Calculations on V2Pd3 [#139] with DFT-HSE06 (remark: without LO-TO splitting) yield a highest optical phonon frequency at Γ of 289 cm⁻¹. Calculations on CaRhSn3 [#107] with DFT-PBEsol (remark: without LO-TO splitting) yield a highest optical phonon frequency at Γ of 234 cm⁻¹. Calculations on NaSrIrH6 [#156] with PET-MAD-S 1.6 (machine-learned potential) (remark: without LO-TO splitting) yield a highest optical phonon frequency at Γ of 2044 cm⁻¹. Calculations on β-hafnium molybdate ((001) biaxial strain, ε = +1%) with DFT-PBEsol (remark: without LO-TO splitting) yield a highest optical phonon frequency at Γ of 1004 cm⁻¹.